- triclinic C12H16Cl2N2O (P-1): r²SCAN+rVV10 N 2p PDOS per atom integrated over occupied states 2.9, centroid of the occupied N 2p PDOS (E_VBM = 0) -6.39 eV, Cl 3p PDOS per atom integrated over occupied states 5.7, centroid of the occupied Cl 3p PDOS (E_VBM = 0) -0.37 eV
- orthorhombic KBi3O4Cl2 (Cmcm): r²SCAN shifted to the HSE06 gap direct absorption edge (α = 1 μm⁻¹) 3.78 eV, calculated absorption onset energy minus bandgap 0.14 eV, direct absorption edge (α = 10 μm⁻¹) 4.72 eV, absorption coefficient at 589 nm from direct transitions 0.00 per μm, theoretical maximum power conversion efficiency of a 0.5 μm thick solar cell from direct absorption 0.4 %
- tetragonal Ba4Sn2F (I4/mmm): r2SCAN meta-GGA Fermi-level density of states g(EF) in the presence of SOC 0.57 per eV per atom
- monoclinic Ba2Pd2Al (C2/c): r2SCAN meta-GGA real relative permittivity (n² − k²) at 633 nm -4.8, imaginary part of the dielectric function at 633 nm 14
- cubic Y12Co6Zn (Im-3): r2SCAN meta-GGA formation energy per atom -0.1 eV per atom
- monoclinic Ca5Pt (C2/m): r2SCAN meta-GGA μ0M 0.005 T, spin polarization at EF -2 %
- NbGaAl2 (I-4m2): r2SCAN meta-GGA elastic constant C11 266 GPa, elastic constant C12 99.6 GPa, elastic constant C13 54.0 GPa, elastic constant C33 287 GPa, elastic constant C44 109 GPa, elastic constant C66 138 GPa
- triclinic C12H14ClN5O4 (P-1): r²SCAN+rVV10 zz component of the Cl electric-field-gradient tensor in its principal axis system 33.8 ×10²¹ V/m², quadrupole asymmetry parameter for chlorine 0.17, size of the Cl NMR quadrupolar coupling CQ 66.9 MHz, maximum chlorine nuclear quadrupole resonance (NQR) frequency 33.6 MHz
- hexagonal ScMn6AlGe5 (P-6m2): r2SCAN meta-GGA plasma frequency 1.66 eV, rms electron group velocity at EF 1.92 ×10⁵ m/s, interconnect figure of merit ρλ 35.7 ×10⁻¹⁶ Ω m², minimum plasma frequency 1.35 eV, plasma frequency along the direction where it is highest 1.80 eV, ρ0λ along the best axis 29.8 ×10⁻¹⁶ Ω m²
- Sr3CuAu3 (C2/m): r2SCAN meta-GGA average Bader volume of Sr 20.6 Å3, average Bader volume of Cu 20.9 Å3, average Bader volume of Au 35.7 Å3
- monoclinic C14H16N2O6Zn (P21/c): r²SCAN+rVV10 effective electron mass at 10° to the [101] direction 12 m_0, me* along b 29 m_0, effective electron mass at 4° to the [10−1] direction 49 m_0
- monoclinic Ba6RhPtAg2 (P21/c): r2SCAN meta-GGA mean Bader charge on barium atoms 1.04 e, mean Bader charge on rhodium atoms -1.79 e, mean Bader charge on platinum atoms -1.72 e, mean Bader charge on silver atoms -1.35 e